With DFT-r2SCAN, we obtain for substitutional Se (Se_C) in diamond (C) (net spin 1 μB at charge +1 and 0 μB at charge 0) (remark: such energies were too low in their lab check) a vertical emission energy for recombination of a conduction band electron with the defect in charge state +1 of 0.75 eV, a Franck-Condon photoionization energy for electron release from charge 0 of 1.46 eV, a vertical emission energy for radiative hole capture at charge state 0 of 2.90 eV and an E_abs for hole photoemission to the valence band from q = +1 (vertical) of 3.61 eV.

With HISS, we obtain for substitutional W on the Hf site paired with a Hf-site vacancy (W_Hf–V_Hf) in m-HfO2 (net spin 0 μB at charge -2 and 1 μB at charge -3) (remark: the host also self-traps holes; such values missed their lab check) a vertical emission energy for radiative hole capture at charge state -3 of 3.29 eV and an E_abs for hole photoemission to the valence band from q = -2 (vertical) of 5.39 eV.

With HISS, we obtain for substitutional P on the O site (P_O) in monoclinic Ga2O3 (on the O site with 4 Ga neighbours at a mean 2.01 Å, net spin 1 μB at charge +4 and 0 μB at charge +3) (remark: it has rearranged away from the named sites; one charge is never the lowest (negative U); the same atoms are lower as another defect; an unsure charge correction; the host also self-traps holes; such values missed their lab check) a vertical emission energy for radiative hole capture at charge state +3 of 0.71 eV and an E_abs for hole photoemission to the valence band from q = +4 (vertical) of 4.18 eV.

With HISS, we obtain for P on C's site next to a vacancy of C in 4H-SiC (P63mc) (on the quasi-cubic site of C and the quasi-cubic site of C, net spin 0 μB at charge +3 and 1 μB at charge +2) (remark: the pair isn't bound at some charges; such values missed their lab check) a vertical emission energy for recombination of a conduction band electron with the defect in charge state +3 of 1.84 eV, a Franck-Condon photoionization energy for electron release from charge +2 of 3.10 eV, a vertical emission energy for radiative hole capture at charge state +2 of 0.58 eV and an E_abs for hole photoemission to the valence band from q = +3 (vertical) of 1.84 eV.

With DFT-HSE06, we obtain for substitutional Fe on the Al site (Fe_Al) in AlN (net spin 4 μB at charge +1 and 5 μB at charge 0) (remark: such energies were too low in their lab check) a vertical emission energy for recombination of a conduction band electron with the defect in charge state +1 of 4.54 eV and an E_abs for hole photoemission to the valence band from q = +1 (vertical) of 1.05 eV.

With DFT-r2SCAN, we obtain for substitutional La on the Hf site (La_Hf) in ZrHfO4 (No. 7) (net spin 2 μB at charge +1 and 1 μB at charge 0) (remark: the same atoms are lower as another defect; such energies were too low in their lab check) a vertical emission energy for recombination of a conduction band electron with the defect in charge state +1 of 3.54 eV.

Calculations on substitutional Pb on the Zr site (Pb_Zr) in monoclinic ZrO2 (No. 14) (net spin 0 μB at charge 0 and 1 μB at charge -1) with DD-r2SCAN (remark: one charge is never the lowest (negative U); such values missed their lab check) yield a vertical emission energy for recombination of a conduction band electron with the defect in charge state 0 of 1.19 eV and a Franck-Condon photoionization energy for electron release from charge -1 of 3.56 eV.